Calculated properties

| Crystal | Space group | Theory | Result |
|---|---|---|---|
| NaMgTeI | P3m1 | r2SCAN+rVV10 | hole mass (in the ab plane) 0.79 m_e; hole mass (along c) 9.9 m_e |
| Cs2Rb2HgSb2 | R-3m | r2SCAN+rVV10 | hole mass (in the ab plane) 1.9 m_e; hole mass (along c) 37 m_e |
| Mo4ZrMgK2O16 | C2/m | DFT-HSE06 | computed band gap 4.63 eV |
| CsNpWO6 | Imma | r2SCAN+U | mean Bader charge (Cs) 0.92 e; mean Bader charge (Np) 2.78 e; mean Bader charge (W) 3.26 e; mean Bader charge (O) -1.16 e |
| ordered Ta0.5Nb0.5Fe | Fm-3m | DFT-r2SCAN | reflectance (450 nm) 54 %; reflectance (550 nm) 53 %; reflectance (633 nm) 54 %; reflectance (650 nm) 55 % |
| Fr2SiF6 | Fm-3m | DFT-r2SCAN | electron density of states mass 0.46 m_e; effective density of conduction states at 300 K 7.9e+18 per cm³; distance to the next conduction band 1.94 eV; distance to the next valence band 0.00 eV |
| WFeTe2 | P3m1 | r2SCAN+rVV10 | electrons per atom (filled shells, Fe 3d) 7.0; band centre from the Fermi level (filled shells, Fe 3d) -2.02 eV; electrons per atom (filled shells, W 5d) 5.0; band centre from the Fermi level (filled shells, W 5d) -2.93 eV; electrons per atom (filled shells, Te 5s) 1.8; band centre from the Fermi level (filled shells, Te 5s) -11.86 eV |
| SnAu14Ag | P4/mmm | DFT-r2SCAN | computed band gap with spin-orbit coupling 0.00 eV |
| Pu3Rb4SbTe8 | R-3m | r2SCAN+rVV10 | volume 38.2 Å³ per atom |
| C8H15NO6 | P1 | r2SCAN+rVV10 | volume 8.3 Å³ per atom |
| Cu5PS4Cl2 | Amm2 | r2SCAN + spin-orbit coupling | valence spin splitting 1 meV; conduction spin splitting 0.00 meV |
| PdCaF4 | I4/mcm | DFT-r2SCAN | bulk over shear modulus 2.46; longitudinal sound speed 5.37 km/s; transverse sound speed 2.76 km/s; mean sound speed 3.09 km/s; Debye temperature 387 K; minimum lattice thermal conductivity 1.1 W/(m K) |